| Formula | Symmetry | Case | Theory | Remark | Result |
|---|---|---|---|---|---|
| NiCu₃ | P4/mmm | - | GGA-PBEsol | - | average DOS within approximately ±0.2 eV of the Fermi level 0.588 states/eV per atom; Fermi-surface average of vF 4.799 10⁵ m/s; Drude plasma energy ħω_p averaged over directions 6.413 eV; in-plane Drude plasma frequency 6.441 eV; bare c-axis plasma frequency ωp,c 6.358 eV; (ρλ)_avg over directions 7.033 10⁻¹⁶ Ω m² |
| PdNiGe | P4/nmm | -0.5% uniaxial strain parallel to [001] | r²SCAN | - | average DOS within approximately ±0.2 eV of the Fermi level 0.160 states/eV per atom; Drude plasma energy ħω_p averaged over directions 3.458 eV; in-plane Drude plasma frequency 3.505 eV; bare c-axis plasma frequency ωp,c 3.362 eV; (ρλ)_avg over directions 26.89 10⁻¹⁶ Ω m²; product of resistivity and electron mean free path in the ab plane 25.68 10⁻¹⁶ Ω m² |
| Cu₂HfP₂ | P3̄m1 | 4 GPa | optB88-vdW | - | average DOS within approximately ±0.2 eV of the Fermi level 0.122 states/eV per atom |
| BaPt₂Zn₂ | I4/mmm | 2 GPa | GGA-PBEsol | - | average DOS within approximately ±0.2 eV of the Fermi level 0.379 states/eV per atom |
| Ti₃S₄Se₂ | Cm | - | rVV10 | - | average DOS within approximately ±0.2 eV of the Fermi level 0.230 states/eV per atom; G_Hill 24.64 GPa; VRH Young's modulus 61.28 GPa; Poisson's ratio (Voigt–Reuss–Hill average) 0.243 |
| CaIrGaSi | R3m | - | r2SCAN+rVV10 | - | average DOS within approximately ±0.2 eV of the Fermi level 0.470 states/eV per atom; Fermi-surface average of vF 6.426 10⁵ m/s |
| Cs₂NaCaF₆ | Fm3̄m | 6 GPa | r²SCAN | - | average DOS within approximately ±0.2 eV of the Fermi level 1.817 states/eV per atom |
| GaSn₂ | C2/m | - | optB86b-vdW | - | average DOS within approximately ±0.2 eV of the Fermi level 0.485 states/eV per atom; Fermi-surface average of vF 10.98 10⁵ m/s |
| La₇Zn | Fm3̄m | - | WC | doubtful | average DOS within approximately ±0.2 eV of the Fermi level 1.124 states/eV per atom |
| CaZn₂Si₂ | P6₃/mmc | - | DFT-LDA | doubtful | average DOS within approximately ±0.2 eV of the Fermi level 0.440 states/eV per atom |
| La3SeS2 | P-3m1 | on the lattice of Y3SeS2 | r²SCAN | - | average DOS within approximately ±0.2 eV of the Fermi level 0.467 states/eV per atom; Drude plasma energy ħω_p averaged over directions 5.692 eV; in-plane Drude plasma frequency 5.670 eV; bare c-axis plasma frequency ωp,c 5.734 eV; (ρλ)_avg over directions 12.15 10⁻¹⁶ Ω m²; product of resistivity and electron mean free path in the ab plane 12.07 10⁻¹⁶ Ω m² |
| Mo₂Al₃ | Fdd2 | - | SOGGA | - | average DOS within approximately ±0.2 eV of the Fermi level 0.682 states/eV per atom |
| Hf₂ZrIn | P4/mmm | - | LDA (VWN) | - | average DOS within approximately ±0.2 eV of the Fermi level 0.884 states/eV per atom; Fermi-surface average of vF 3.435 10⁵ m/s |
| Mo₂O₃ | R3̄c | +1.5% uniaxial strain parallel to [112̄0] | r2SCAN+SOC | - | average DOS within approximately ±0.2 eV of the Fermi level 0.142 states/eV per atom; energy relative to the unstrained structure 2.231 meV atom⁻¹; uniaxial stress σ (positive in tension) 4.539 GPa |
| PdAl2 | P-62m | - | LAK | - | average DOS within approximately ±0.2 eV of the Fermi level 0.319 states/eV per atom |
| Ni₂AuSn₂ | P3m1 | 12 GPa | r²SCAN | - | average DOS within approximately ±0.2 eV of the Fermi level 0.349 states/eV per atom |
| ZrPt2Se3Te3 | P3m1 | - | HSE12+SOC | - | average DOS within approximately ±0.2 eV of the Fermi level 0.119 states/eV per atom |
| Zr₂GaSi₂ | C2/c | - | revTPSS | - | average DOS within approximately ±0.2 eV of the Fermi level 0.480 states/eV per atom |
| ordered LaAl₀.₂₅Ga₀.₇₅ | Cm | -1% (001) biaxial strain | HSE | - | average DOS within approximately ±0.2 eV of the Fermi level 0.625 states/eV per atom; energy relative to the unstrained structure 1.892 meV atom⁻¹; direction-averaged in-plane stress σip (positive for tension) -0.913 GPa |
| MoRhP | P6̄2m | - | revTPSS | - | average DOS within approximately ±0.2 eV of the Fermi level 0.447 states/eV per atom |
| TiV₂Ga₃ | Cmmm | +2.4% uniaxial strain parallel to [010] | r²SCAN | - | average DOS within approximately ±0.2 eV of the Fermi level 0.490 states/eV per atom; energy relative to the unstrained structure 2.808 meV atom⁻¹; uniaxial stress σ (positive in tension) 2.690 GPa |
| LaY₂In₃ | P4/mmm | - | r²SCAN | - | average DOS within approximately ±0.2 eV of the Fermi level 0.503 states/eV per atom; G_Hill 24.29 GPa; VRH Young's modulus 63.93 GPa; elastic modulus C11 68.41 GPa; elastic modulus C12 53.54 GPa; elastic modulus C13 50.65 GPa |
| LaNiZnGe₂ | I4̄m2 | lattice parameters set to LaPdZnGe₂ values | rSCAN | - | average DOS within approximately ±0.2 eV of the Fermi level 0.303 states/eV per atom |
| Zr₃InN | Pmmm | - | GGA-PBEsol | - | average DOS within approximately ±0.2 eV of the Fermi level 0.683 states/eV per atom; G_Hill 52.53 GPa; VRH Young's modulus 138.4 GPa; Drude plasma energy ħω_p averaged over directions 3.402 eV; (ρλ)_avg over directions 15.27 10⁻¹⁶ Ω m²; Poisson's ratio (Voigt–Reuss–Hill average) 0.318 |